Simulation summary

crystal & system & functional & remark & mean F-Ge ICOHP for added F bonded to 1 Ge [eV] & average F–Ge ICOBI of added F atoms coordinated to 1 Ge \\
\hline
Ge(100)-(2×1) slab with one H per dimer atom, after 1.6 HF molecules per nm² are adsorbed & 1.28 nm² slab cell & r2SCAN+rVV10 & a rebuilt layer, which a real surface needn't reach; from a provisional projection & -6.79 & 0.65 \\